DFT results

We ran r2SCAN+rVV10 on the reaction P-O + H2O → P-OH + H-O of one molecule with one P-O bond in borophosphosilicate glass (Si28B6P4O75, B:P:Si = 3:2:14) (at one 1.58 Å bond picked for a low product, with the attacked P bonded to 4 O, and the leaving O to 1 P and 1 Si at an angle of 122° to the bond, before the molecule comes) (remark: the glass is a bond-switching model) and found that its atoms-in-molecules (AIM) charge on the P undergoing attack is 3.74 e and its Bader effective charge of the departing O atom is -1.59 e.